DFT results

Crystal  Symmetry  System  Method  Calculated VBM–CBM gap [eV]
MoSSe3W  Pmc2_1  sheet, 2 layers  HSE06+D3  1.85